First-principles data

interstitial H atom close to the interface of HfO2/SiO2 with Si0.75Ge0.25(001) pseudomorphically strained to Si, in the Si0.75Ge0.25 layer, 0.5 Å from its lower (001) boundary with SiO2 (interface 4), +1 state bonded to 1 Si, -1 state to 1 Si by HSE06 (remark: one site in one model; this method missed its lab check) → ε(+1/-1) − E_VBM, Si0.75Ge0.25 0.44 eV, (+1/-1) charge transition level below the CBM of Si0.75Ge0.25 0.47 eV, Fermi level above the amorphous HfO2 VBM at which charge states +1 and -1 have equal formation energy 3.95 eV, conduction band minimum of amorphous HfO2 minus the (+1/-1) charge transition level 1.61 eV, Fermi level above the amorphous SiO2 VBM at which charge states +1 and -1 have equal formation energy 4.52 eV, conduction band minimum of amorphous SiO2 minus the (+1/-1) charge transition level 2.96 eV
Si dangling bond (Si₂O back-bonds) near the interface of SiO2 with Si0.75Ge0.25(001) strained to the Si lattice, in the Si0.75Ge0.25, 0.8 Å away from interface 2 by HSE06 (remark: one site in one model; this method failed its lab check on Si and SiC) → ε(+1/0) − E_VBM, Si0.75Ge0.25 0.31 eV, (+1/0) charge transition level below the CBM of Si0.75Ge0.25 0.60 eV, Fermi level above the amorphous SiO2 VBM at which charge states +1 and 0 have equal formation energy 4.70 eV, conduction band minimum of amorphous SiO2 minus the (+1/0) charge transition level 2.77 eV
Si vacancy (V_Si) near the interface of a coherent Si0.75Ge0.25 film on Si(001), 3.4 Å on the Si side of interface 1, site bonded to 4 Si atoms by r2SCAN (remark: one site in one model; the same calculation in HSE06 missed its lab check) → ε(-1/-2) − E_VBM, Si0.75Ge0.25 0.40 eV